Q: What does r2SCAN give for cubic perovskite YRh3B?
A: The ΔHf is -0.8 eV per atom.

Q: What does r2SCAN+rVV10 give for NaEu(C2O4)(SO3)·3H2O (space group P-1, #2)?
A: The ΔHf is -1.5 eV per atom.

Task: estimate the r2SCAN+rVV10 result for cubic (NH4)2TeBr6.
Answer: ΔHf -0.6 eV per atom

Task: estimate the r2SCAN result for Ti6WAl3 (space group P21/m, #11).
Answer: ΔHf -0.3 eV per atom

Q: What does r2SCAN give for BaMg2PtZn (space group I4mm, #107)?
A: The ΔHf is -0.5 eV per atom.

Task: estimate the r2SCAN result for ScZrGaAl (space group P2/m).
Answer: ΔHf -0.5 eV per atom

Task: estimate the r2SCAN+U result for CuPtO4 (space group P21/c).
Answer: ΔHf -0.5 eV per atom

Q: What does r2SCAN give for Rh2Pd3Pt3 (space group Immm)?
A: The ΔHf is 0.0 eV per atom.